{"compound": "Mo(CO) adsorbed on Si-terminated Mo5Si3(110)", "method": "rev-vdW-DF2", "remark": "this method missed its lab check", "ΔEf [Mo(s), CH4(g), H2O(g), H2(g) reference] [eV]": 1.92}
{"compound": "(O2)_i in a-InZnO (In:Zn = 1:5)", "system": "at a site beside a void where it rests at charge -1 as a superoxide ion, with O bonded to Zn at 2.11 Å, Zn at 2.12 Å, and O bonded to Zn at 2.22 Å, Fermi level at the conduction band minimum, against O2 gas", "method": "HISS", "remark": "a learned potential made the glass; not checked against measurements, and a related check on crystals missed; without dispersion; one site in one model", "E_f (q = -1) [eV]": 0.70, "E_f (q = -2) [eV]": 0.06}
{"compound": "IrH(CO)3 adsorbate on Ir(111)", "method": "RPBE//rev-vdW-DF2", "remark": "the same calculation in rev-vdW-DF2 missed its lab check", "ΔEf [Ir(s), CH4(g), H2O(g), H2(g) reference] [eV]": 4.35}
{"compound": "Ru(C2H5)(CO)2 adsorbate on Ru(0001)", "method": "RPBE//rev-vdW-DF2", "remark": "the same calculation in rev-vdW-DF2 missed its lab check", "ΔEf [Ru(s), CH4(g), H2O(g), H2(g) reference] [eV]": 4.96}
{"compound": "interstitial O in amorphous In-Ga-Zn oxide (In:Ga:Zn = 2:3:1)", "system": "at a site where it rests at charge 0 as a peroxide ion, with O bonded to Ga at 1.93 Å, Ga at 1.96 Å, and O bonded to Ga at 2.00 Å, Ga at 2.07 Å, Fermi level at the conduction band minimum, against ½O2", "method": "HSE06", "remark": "a learned potential made the glass; not checked against measurements, and a related check on crystals missed; one site in one model; includes a lasting rearrangement of the glass", "E_f (q = -2) [eV]": -0.68}
{"compound": "Mo((CH3)3CN)2(CH3NCH2)(N(CH3)2) adsorbed on Mo(110) precovered with 4.6 CN per nm²", "system": "1.75 nm² cell", "method": "optB88-vdW//rev-vdW-DF2", "remark": "the same calculation in rev-vdW-DF2 missed its lab check on clean surfaces; the layer rearranges into a higher form than its reference, and a lower one may exist", "ΔEf [Mo(s), CH4(g), NH3(g), H2(g) reference] [eV]": 7.75, "change in adsorption energy relative to the clean surface (positive = weaker binding) [eV]": 2.50}
{"compound": "CH2N adspecies on the Al termination of CuAl2(001) (theta phase)", "method": "optB88-vdW//rev-vdW-DF2", "remark": "the same calculation in rev-vdW-DF2 missed its lab check", "formation energy E_f with respect to gaseous CH4, NH3 and H2 [eV]": 0.35}
{"compound": "PO adsorbed on Al/Co-terminated CoAl(110)", "method": "rev-vdW-DF2", "remark": "this method missed its lab check", "formation energy E_f with respect to gaseous H2O, PH3 and H2 [eV]": -1.84}
{"compound": "interstitial O in amorphous In-Zn oxide (In:Zn = 1:2)", "system": "at a site where it rests at charge 0 as a peroxide ion, with O bonded to Zn at 2.00 Å, Zn at 2.07 Å, In at 2.24 Å, and O bonded to In at 2.19 Å, In at 2.51 Å, Fermi level at the conduction band minimum, against ½O2", "method": "HSE06 (relaxed in HSE06)", "remark": "a learned potential made the glass; not checked against measurements, and a related check on crystals missed; one site in one model; a lower form of another sort isn't counted", "E_f (q = -1) [eV]": 0.56}
{"compound": "CH3CH2CH2 adsorbate on Rh(111)", "method": "rev-vdW-DF2", "remark": "this method missed its lab check", "formation energy with CH4(g) and H2(g) as reference states [eV]": 1.50}
{"compound": "chlorine incorporated in place of oxygen in a low-density amorphous InGaZnO4 network (mass density 4.75 g/cm³)", "system": "at an O site originally bonded to Zn at 1.95 Å, Zn at 2.00 Å, Zn at 2.05 Å, In at 2.06 Å, Fermi level at the conduction band minimum, against ½Cl2 and ½O2", "method": "r2SCAN", "remark": "a learned potential made the glass; not checked against measurements; one site in one model; includes a lasting rearrangement of the glass", "E_f (q = +1) [eV]": 1.07}
{"compound": "SiH2I on the Si-terminated PtSi(011) surface (axes b < a < c)", "method": "optB88-vdW//rev-vdW-DF2", "remark": "the same calculation in rev-vdW-DF2 missed its lab check", "formation energy E_f with respect to gaseous SiH4, HI and H2 [eV]": -1.82}